Rh5Mn4Sb in C2/m, No. 12 by r2SCAN+rVV10 → energy of formation -0.52 eV/atom
In2Po2Te in R3m, No. 160 by r2SCAN+rVV10 → energy of formation -0.28 eV/atom
Cs4Sb2I3Cl9 in P4/nmm, No. 129 by HSEsol → energy of formation -1.35 eV/atom
Pd2TlSe3 in P-3m1, No. 164 by r2SCAN+rVV10 → energy of formation -0.45 eV/atom
CaBr2F8 in P4/mcc, No. 124 by BEEF-vdW → energy of formation -1.81 eV/atom
SCl2·H2O in P21 by r2SCAN+D4 → energy of formation -0.60 eV/atom
YAg2BiSe4 in Cmm2 by r2SCAN+rVV10 → energy of formation -0.84 eV/atom
NaF in I4/mcm, No. 140 by GGA-PBE → energy of formation -2.66 eV/atom; vs experiment: NaF (Fm-3m): formation enthalpy = -575.4 kJ/mol (298 K)